SevenNet-0 (machine-learned potential) gives Al₂B₆Fe₆Ga (C2/m) a volume of 9.3 Å³/atom.
PET-OMAD-S (machine-learned potential) gives AlGaNSb (P2/m) a formation energy from the elements of -0.09 eV per atom.